We ran PBEsol ΔSCF on r²SCAN+rVV10 geometries on a C atom (in C5H10O2; bonded to 2 O and C, and to C of the surface) of reacted tBuCOOH (turned into C6H13O2 (with CH3 from the slab, on Si)) on amorphous SiO2 with 4.1 Si-CH3 per nm² (coverage 0.69 per nm²) (remark: its lab check passed, but had no case like this; one small patch, and a learned potential made the glass; other products may be lower) and found that its C 1s binding energy (referenced to the vacuum level of the adsorbate-free surface, calibrated to one measured line) is 292.76 eV.